Simulation summary

At the r2SCAN+rVV10 level, monoclinic C10H10F4N3NbO (Cc) shows a K/G of 2.29, a longitudinal sound velocity v_L of 3.90 km/s, a speed of sound (transverse waves) of 2.05 km/s, a mean acoustic wave velocity of 2.29 km/s, a Debye temperature of 319 K and a theoretical minimum κ_L of 0.98 W/(m K). At the DFT (r2SCAN) level, MgHfRhIn (P4mm) (remark: metallic, and in good metals electrons carry most of the heat) shows a K/G of 1.84, a longitudinal sound velocity v_L of 4.02 km/s, a speed of sound (transverse waves) of 2.26 km/s, a mean acoustic wave velocity of 2.51 km/s, a Debye temperature of 281 K and a theoretical minimum κ_L of 0.67 W/(m K).